Crystal, System, Theory, Remark, Thermochemical threshold energy at 0 K [eV]
gas-phase dissociative ionization e⁻ + N2 → N⁺ + N + 2 e⁻, parent molecule: nitrogen, PBE0-D3(BJ)//ωB97X-D3(BJ), -, 24.30
gas-phase dissociative ionization e⁻ + SnMe3Ph → SnMe2Ph⁺ + CH3 + 2 e⁻, -, r2SCAN-D4//ωB97X-D3(BJ), not checked against measurements, 8.82
the gas-phase dissociative electron attachment e⁻ + VOCl3 → VOCl2 + Cl⁻, -, ωB97M-V//ωB97X-D3(BJ), "not checked against measurements; unsure, as CCSD(T) disagrees", -0.56
gas-phase dissociative electron attachment e⁻ + Ni(C2Me2)(CO)2 → Ni(CO)2⁻ + MeC≡CMe, C2Me2: 2-butyne, r2SCAN-D4//ωB97X-D3(BJ), not checked against measurements; the double hybrid and the other functionals disagree, 1.06
the gas-phase dissociative electron attachment e⁻ + Rh(iPr-amd)(CO)2 → Rh(CO)2⁻ + iPr-amd, "iPr-amd: N,N'-diisopropylacetamidinato", r2SCAN-D4//ωB97X-D3(BJ), not checked against measurements, 1.74
polar dissociation of an isolated Mn(O₂CH)₂ molecule to Mn(O₂CH)⁺ and O₂CH⁻ by electron impact, -, r2SCAN-D4//ωB97X-D3(BJ), not checked against measurements, 8.78
the gas-phase dissociative ionization e⁻ + InFCl2 → InCl2⁺ + F + 2 e⁻, -, B2GP-PLYP-D3(BJ)//ωB97X-D3(BJ), not checked against measurements, 12.54
formation of the TeH⁺/Cl⁻ ion pair in electron collisions with free TeHCl molecules, -, ωB97M-V//ωB97X-D3(BJ), not checked against measurements, 7.94
the gas-phase dissociative electron attachment e⁻ + Sc(OMe)3 → Sc(OMe)2⁻ + OCH3, -, r2SCAN-D4//ωB97X-D3(BJ), not checked against measurements, 4.19
gas-phase ion-pair formation e⁻ + AlH3(NHMe2) → AlH3⁻ + HNMe2⁺ + e⁻, -, ωB97M-V//ωB97X-D3(BJ), not checked against measurements, 9.28
dissociative ionization of gas-phase RuO₃F₂ by electron impact to give RuO₂F₂⁺ + O + 2e⁻, -, ωB97M-V//ωB97X-D3(BJ), not checked against measurements; spin-contaminated, 12.58
the gas-phase dissociative ionization e⁻ + InBr3(C2H4) → InBr2(C2H4)⁺ + Br + 2 e⁻, -, CCSD(T)//ωB97X-D3(BJ), not checked against measurements, 10.38
dissociative ionization of gas-phase IF₆ by electron impact to give IF₅⁺ + F + 2e⁻, -, CCSD(T)//ωB97X-D3(BJ), not checked against measurements, 13.49
dissociative ionization of gas-phase MoFCl₅ by electron impact to give MoCl₅⁺ + F + 2e⁻, -, r2SCAN-D4//ωB97X-D3(BJ), not checked against measurements, 12.14
gas-phase negative ion formation via e⁻ + NiCl₂(OH₂) → NiCl(OH₂) + Cl⁻, -, B2GP-PLYP-D3(BJ)//ωB97X-D3(BJ), not checked against measurements, -0.66
the gas-phase dissociative electron attachment e⁻ + Rh(MeCp)(C2H4) → Rh(C2H4) + MeCp⁻, -, ωB97M-V//ωB97X-D3(BJ), not checked against measurements, 1.53
gas-phase dissociative ionization e⁻ + SiPh(OMe) → SiPh⁺ + OCH3 + 2 e⁻, -, CCSD(T)//ωB97X-D3(BJ), not checked against measurements, 11.34
dissociative ionization of gaseous RuBr(CO)₂ by electron impact to give RuBr(CO) + CO⁺ + 2 e⁻, -, r2SCAN-D4//ωB97X-D3(BJ), not checked against measurements; a ground state's spin is unsure, 16.39
formation of the SiF(NCO)⁺/F⁻ ion pair in electron collisions with free SiF₂(NCO) molecules, -, ωB97M-V//ωB97X-D3(BJ), not checked against measurements, 10.95
gas-phase ion-pair formation e⁻ + Si(OH)(OtBu) → Si(OH)⁺ + OtBu⁻ + e⁻, -, r2SCAN-D4//ωB97X-D3(BJ), not checked against measurements, 9.72
dissociative ionization of gas-phase HfF₃Cl by electron impact to give HfF₂Cl⁺ + F + 2e⁻, -, r2SCAN-D4//ωB97X-D3(BJ), not checked against measurements, 14.85
dissociative ionization of gas-phase C₂F₃I by electron impact to give CF₂CI⁺ + F + 2e⁻, parent molecule: trifluoroiodoethylene, r2SCAN-D4//ωB97X-D3(BJ), -, 13.66
gas-phase dissociative ionization e⁻ + GeF4(OMe2) → GeF4⁺ + Me2O + 2 e⁻, -, B2GP-PLYP-D3(BJ)//ωB97X-D3(BJ), not checked against measurements, 15.40
gas-phase ion-pair formation e⁻ + BH2(NHMe) → BH2⁻ + NHMe⁺ (rearranged) + e⁻, -, r2SCAN-D4//ωB97X-D3(BJ), not checked against measurements; a ground state's spin is unsure, 11.26
gas-phase ion-pair formation e⁻ + Ru(Me-amd)2(CO) → Ru(Me-amd)2⁻ + CO⁺ + e⁻, "Me-amd: N,N'-dimethylacetamidinato", PBE0-D3(BJ)//ωB97X-D3(BJ), not checked against measurements; the double hybrid and the other functionals disagree, 15.62
the gas-phase dissociative ionization e⁻ + IrBr4 → IrBr3⁺ + Br + 2 e⁻, -, PBE0-D3(BJ)//ωB97X-D3(BJ), not checked against measurements; a ground state's spin is unsure, 10.93
the gas-phase dissociative electron attachment e⁻ + PH2F → PH2⁻ + F, -, B2GP-PLYP-D3(BJ)//ωB97X-D3(BJ), not checked against measurements, 3.56
gas-phase dissociative attachment (e + IrO₂(OH)₂ → OH + IrO₂(OH)⁻), -, ωB97M-V//ωB97X-D3(BJ), not checked against measurements, -0.76
gas-phase dissociative ionization e⁻ + TiCpF3 → TiCpF2⁺ + F + 2 e⁻, -, PBE0-D3(BJ)//ωB97X-D3(BJ), not checked against measurements, 12.90
the gas-phase dissociative electron attachment e⁻ + RhMe(CO) → Rh(CO)⁻ + CH3, -, B2GP-PLYP-D3(BJ)//ωB97X-D3(BJ), not checked against measurements, 0.76
ionizing collision of an electron with a free ScFCl₂ molecule producing ScFCl + Cl⁺ + 2e, -, r2SCAN-D4//ωB97X-D3(BJ), not checked against measurements, 18.29
"electron-induced breakup of a free Fe(C₆H₆) molecule into atomic iron, the C₆H₆⁺ cation and 2 outgoing electrons", -, CCSD(T)//ωB97X-D3(BJ), not checked against measurements; some of this molecule's thresholds have a large triples correction, 10.05